r²SCAN+rVV10 predicts that TlRaBiTeO$_{6}$ [F$\bar{4}$3m, cubic] has a binding energy of a hydrogen-like donor of 2.8 meV, an orbital radius of a hydrogen-like donor of 60.1 Å and a static permittivity that screens a point charge of 43.5.
r²SCAN+rVV10 predicts that ordered SnTe$_{0.25}$Se$_{0.75}$ [Cmc2$_{1}$, orthorhombic] has a binding energy of a hydrogen-like donor of 4.4 meV, an orbital radius of a hydrogen-like donor of 48.5 Å and a static permittivity that screens a point charge of 32.8.
r²SCAN gives Ag2GeSeS2 [Cmc21] a binding energy of a hydrogen-like donor of 17.3 meV, an orbital radius of a hydrogen-like donor of 38.0 Å and a static permittivity that screens a point charge of 11.0.
r²SCAN predicts that Zn$_{9}$Al$_{4}$Sb$_{4}$Se$_{9}$ [I$\bar{4}$, tetragonal] has a binding energy of a hydrogen-like donor of 16.0 meV, an orbital radius of a hydrogen-like donor of 41.8 Å and a static permittivity that screens a point charge of 10.8.
r²SCAN+rVV10 predicts that ordered Mg$_{0.2}$Hg$_{0.8}$Se$_{0.1}$S$_{0.9}$ [P$\bar{4}$, tetragonal] has a binding energy of a hydrogen-like donor of 3.5 meV, an orbital radius of a hydrogen-like donor of 119.5 Å and a static permittivity that screens a point charge of 17.4.
r²SCAN+rVV10 predicts that ordered Sr$_{0.5}$Ca$_{2.5}$GeSe$_{2}$S$_{2}$ [Cm, monoclinic] has a binding energy of a hydrogen-like donor of 28.9 meV, an orbital radius of a hydrogen-like donor of 17.8 Å and a static permittivity that screens a point charge of 13.6.
r²SCAN predicts that TlGa2N3 [Cmc21] has a binding energy of a hydrogen-like donor of 5.4 meV, an orbital radius of a hydrogen-like donor of 89.4 Å and a static permittivity that screens a point charge of 14.9.
r²SCAN+rVV10 gives LiBiS$_{2}$ [C2/c, monoclinic] a binding energy of a hydrogen-like donor of 0.5 meV, an orbital radius of a hydrogen-like donor of 134.5 Å and a static permittivity that screens a point charge of 120.0.